Formula & Symmetry & System & Theory & Remark & Result & expt. \\
\hline
wurtzite-type AlN with zinc substituted on 16.7% and vanadium on 8.33% of the cation sites & - & zero stress, one Al$_{36}$Zn$_8$V$_4$N$_{48}$ special quasirandom structure (SQS) & r2SCAN & not checked against measurements & a lattice parameter 3.138 Å; c 5.032 Å & - \\
Heusler Ni$_2$ZnGe & - & - & PBEsol & - & unit-cell parameter a 5.725 Å & - \\
Ti-site-substituted SrTiO$_3$ in the perovskite structure (1 Hf per 4 f.u.) & - & (001) layer biaxially strained by +2%, P1 space group, pseudocubic a axis no longer than b & PBEsol & not checked against measurements; for one orientation of the dopants & unit cell parameter a 4.021 Å; lattice constant b 4.021 Å; lattice constant c 3.887 Å; V$_{cell}$/Z 62.83 Å³; mean interoctahedral B–X–B bond angle 164.6 ° & - \\
lithium and scandium co-doped ZnO, hexagonal BN-like polymorph with planarity enforced, 25% and 25% of cation sites respectively & - & zero stress, one Zn$_{24}$Li$_{12}$Sc$_{12}$O$_{48}$ special quasirandom structure (SQS) & r2SCAN & not checked against measurements & a lattice parameter 3.496 Å; c 4.366 Å & - \\
polar orthorhombic (Pca21) HfO2 with Y on 6.25% of the cation sites, compensating vacancies on 1.56% of the O sites and uncompensated vacancies on 1.56% of the O sites & - & stress-free, one quasi-random Hf30Y2O62 cell & PBEsol & not checked against measurements & a lattice parameter 5.237 Å; b 5.029 Å; c 5.064 Å & - \\
beryllium and hafnium co-doped AlN, rocksalt phase, at 16.7% and 16.7% of the cation sites, respectively & - & zero stress, one Al$_{32}$Be$_8$Hf$_8$N$_{48}$ special quasirandom structure (SQS) & r²SCAN+rVV10 & not checked against measurements & a lattice parameter 4.147 Å & - \\
Sr-site-substituted SrZrO$_3$ in the perovskite structure (6 Ca per 8 f.u.) & - & stress-free crystal modeled by one SQS with P21/m symmetry, pseudocubic lattice constants a ≤ b ≤ c & r²SCAN+rVV10 & not checked against measurements & unit cell parameter a 4.020 Å; lattice constant b 4.027 Å; lattice constant c 4.033 Å; V$_{cell}$/Z 65.28 Å³; mean interoctahedral B–X–B bond angle 147.3 °; maximum deviation of the cell angles from 90° 1.6 ° & - \\
hexagonal Mo$_5$Ge$_3$C & #193 & - & r2SCAN & - & unit-cell parameter a 7.414 Å; lattice constant c 5.303 Å & - \\
wurtzite-type AlN with magnesium substituted on 8.33% and zirconium on 8.33% of the cation sites & - & (0001) film, -3% biaxial strain, one Al$_{40}$Mg$_4$Zr$_4$N$_{48}$ SQS & r²SCAN+rVV10 & not checked against measurements & a lattice parameter 3.079 Å; c 5.111 Å & - \\
rock salt AlN with Ga on 66.7% of the cation sites & - & stress-free, one quasi-random Ga32Al16N48 cell & LDA & - & a lattice parameter 4.130 Å & - \\
Co & P63/mmc & under a constant hydrostatic pressure of 8 GPa & PBEsol & - & unit-cell parameter a 2.433 Å; lattice constant c 3.929 Å & - \\
iridium (Ir) & - & - & PBEsol & - & unit-cell parameter a 3.8303 Å & a = 3.84 Å (fcc, 298 K) \\
layered hexagonal (held flat) AlN with B on 25% of the cation sites, with the dopants filling whole columns along c & - & stress-free, Al36B12N48 cell & PBEsol & not checked against measurements & a lattice parameter 3.199 Å; c 4.093 Å & - \\
wurtzite-type AlN with zinc substituted on 8.33% and zirconium on 8.33% of the cation sites & - & (0001) film, -3% biaxial strain, one Al$_{40}$Zn$_4$Zr$_4$N$_{48}$ SQS & PBEsol & not checked against measurements & a lattice parameter 3.076 Å; c 5.125 Å & - \\
polar orthorhombic (Pca21) HfO2 with Ti on 6.25% of the cation sites & - & (111) film at +2% biaxial strain, one quasi-random Hf30Ti2O64 cell & LDA & not checked against measurements & a lattice parameter 5.224 Å; b 4.996 Å; c 5.010 Å & - \\
La,Ce-codoped polar orthorhombic (Pca2_1) Hf$_{0.5}$Zr$_{0.5}$O$_2$ with La on 6.25% and Ce on 3.12% of the cation sites and compensating vacancies on 1.56% of the O sites & - & zero stress, one Zr$_{15}$Hf$_{14}$La$_2$CeO$_{63}$ special quasirandom structure (SQS) & LDA & not checked against measurements & a lattice parameter 5.226 Å; b 5.036 Å; c 5.083 Å & - \\
polar orthorhombic (Pca21) Hf$_{0.5}$Zr$_{0.5}$O$_2$ with Sc on 12.5% of the cation sites and compensating vacancies on 3.12% of the O sites & - & zero stress, one Hf$_{14}$Zr$_{14}$Sc$_4$O$_{62}$ special quasirandom structure (SQS) & PBEsol & not checked against measurements & a lattice parameter 5.209 Å; b 5.038 Å; c 5.076 Å & - \\
Hf-doped rocksalt GaN with Hf on 12.5% of cation sites and charge-compensating cation vacancies on 4.17% & - & zero stress, one Ga$_{40}$Hf$_6$N$_{48}$ special quasirandom structure (SQS) & r2SCAN & not checked against measurements & a lattice parameter 4.283 Å & - \\
anatase modification of TiO$_2$ & - & (001) film, -1% epitaxial strain, I41/amd phase, ideal anatase axes, a ≤ b & LDA & not checked against measurements & unit cell parameter a 3.705 Å; lattice constant b 3.705 Å; lattice constant c 9.616 Å; V$_{cell}$/Z 33.00 Å³ & - \\
rutile cell of 16 TiO$_2$ formula units with 2 Ti replaced with B and 1 O atom removed & - & energetically most favorable arrangement found, stress-free (P1), referred to the ideal rutile cell with a ≤ b & LDA & not checked against measurements & unit cell parameter a 4.545 Å; lattice constant b 4.566 Å; lattice constant c 2.898 Å; V$_{cell}$/Z 30.07 Å³; maximum deviation of the cell angles from 90° 0.1 ° & - \\
wurtzite-type AlN with calcium substituted on 8.33% and hafnium on 8.33% of the cation sites & - & (0001) film, -2% biaxial strain, one Al$_{40}$Ca$_4$Hf$_4$N$_{48}$ SQS & r2SCAN & not checked against measurements & a lattice parameter 3.143 Å; c 5.130 Å & - \\
ZnO with 50% cation-site Mg doping in the layered-hexagonal (h-BN-type) phase, layers held planar & - & epitaxial constraint: wurtzite-phase (0001), biaxial strain +2%, single quasirandom configuration, Zn$_{24}$Mg$_{24}$O$_{48}$ & PBEsol & not checked against measurements & a lattice parameter 3.320 Å; c 4.513 Å & - \\
rutile-phase TiO$_2$ doped substitutionally with 1 Sc in place of Ti and interstitially with 1 H per 16 formula units & - & energetically most favorable arrangement found, stress-free (P1), referred to the ideal rutile cell with a ≤ b & r²SCAN+rVV10 & not checked against measurements; the rutile cell can't hold a distortion that may lower it & unit cell parameter a 4.570 Å; lattice constant b 4.643 Å; lattice constant c 2.970 Å; V$_{cell}$/Z 31.50 Å³; maximum deviation of the cell angles from 90° 0.6 ° & - \\
polar orthorhombic (Pca21) ZrO$_2$ with Gd on 18.8% of the cation sites and compensating vacancies on 4.69% of the O sites & - & zero stress, one Zr$_{26}$Gd$_6$O$_{61}$ special quasirandom structure (SQS) & r2SCAN & not checked against measurements; the polar phase is strongly distorted; a more distorted form of the stress-free polar phase is lower & a lattice parameter 5.273 Å; b 5.155 Å; c 5.188 Å & - \\